Computed values

gaseous HNCO⁺, doublet, cation of: isocyanic acid by ωB97X-D3(BJ) → distance between C and O 1.131 Å, distance between C and N 1.274 Å, distance between N and H 1.033 Å